| Crystal | Space group | Functional | Highest spin moment of any atom [Bohr magnetons] |
|---|---|---|---|
| K4CrPtF12 | R-3m | DFT-PBE | 1.604 |
| orthorhombic gadolinium iron germanide Gd3Fe4Ge4 | Immm | PBE+U | 6.970 |